Computed values

When Na$_3$Ca$_3$Sb$_2$Bi in No. 189 is calculated with PET-OMat-S (machine-learned potential), the G$_{VRH}$ is 19.63 GPa, the VRH Young's modulus is 48.51 GPa, the second-order elastic constant C$_{11}$ is 51.85 GPa, the second-order elastic constant C$_{12}$ is 18.71 GPa, the second-order elastic constant C$_{13}$ is 17.72 GPa and the second-order elastic constant C$_{33}$ is 64.33 GPa.